Computed values

Boltzmann equation in the hybrid HSE06 predicts that Mg3Ta3Nb3O11 [P3m1, No. 156] (temperature: 300) has a Tr(κ_ph)/3 at 300 K at the HSE06 level of 15.9 W/(m·K), a lattice contribution to the thermal conductivity at 300 K, minimized over direction (Boltzmann equation, HSE06 hybrid functional) of 12.65 W/(m·K), a lattice thermal conductivity anisotropy ratio κ_max/κ_min at 300 K (BTE, HSE06) of 1.38, an average phonon linewidth-to-frequency ratio at 300 K from the Boltzmann transport equation with HSE06 of 0.86 % and a wave-like tunneling fraction of κ_L at 300 K from the Boltzmann transport equation with HSE06 of 1.60 %.
Boltzmann equation in the hybrid HSE06 predicts that ZrSn2O6 [Cmmm, No. 65] (temperature: 300) has a Tr(κ_ph)/3 at 300 K at the HSE06 level of 26.4 W/(m·K), a lattice contribution to the thermal conductivity at 300 K, minimized over direction (Boltzmann equation, HSE06 hybrid functional) of 21.04 W/(m·K), a lattice thermal conductivity anisotropy ratio κ_max/κ_min at 300 K (BTE, HSE06) of 1.71, an average phonon linewidth-to-frequency ratio at 300 K from the Boltzmann transport equation with HSE06 of 1.10 % and a wave-like tunneling fraction of κ_L at 300 K from the Boltzmann transport equation with HSE06 of 3.00 %.
Boltzmann equation in the hybrid HSE06 predicts that TiGeO4 [I-4m2, No. 119] (temperature: 300) has a Tr(κ_ph)/3 at 300 K at the HSE06 level of 21.8 W/(m·K), a lattice contribution to the thermal conductivity at 300 K, minimized over direction (Boltzmann equation, HSE06 hybrid functional) of 17.59 W/(m·K), a lattice thermal conductivity anisotropy ratio κ_max/κ_min at 300 K (BTE, HSE06) of 1.36, an average phonon linewidth-to-frequency ratio at 300 K from the Boltzmann transport equation with HSE06 of 1.49 % and a wave-like tunneling fraction of κ_L at 300 K from the Boltzmann transport equation with HSE06 of 1.50 %.
Boltzmann equation in the hybrid HSE06 predicts that NbSbO5 [P-1, No. 2] (temperature: 300) has a Tr(κ_ph)/3 at 300 K at the HSE06 level of 14.4 W/(m·K), a lattice contribution to the thermal conductivity at 300 K, minimized over direction (Boltzmann equation, HSE06 hybrid functional) of 11.12 W/(m·K), a lattice thermal conductivity anisotropy ratio κ_max/κ_min at 300 K (BTE, HSE06) of 1.65, an average phonon linewidth-to-frequency ratio at 300 K from the Boltzmann transport equation with HSE06 of 1.10 % and a wave-like tunneling fraction of κ_L at 300 K from the Boltzmann transport equation with HSE06 of 2.00 %.